Simulation summary

formula, space group, method, anisotropy field in PBE [T], magnetic hardness κ in PBE, bound on the energy product in PBE [kJ/m³], magnetisation μ0M in PBE [T]
hexagonal LiMn3Fe3P4, "P-6m2, no. 187", GGA-PBE, 1.1, 0.83, 125, 0.79
Ca2Ni17, R-3m, GGA-PBE, 2.3, 1.67, 34, 0.41
hexagonal Mn6Pd6Ge5, "P-62m, no. 189", GGA-PBE, 0.3, 0.39, 161, 0.98
tetragonal Co3Pt, "I4/mmm, no. 139", GGA-PBE, -2.0, 0.00, 0, 1.34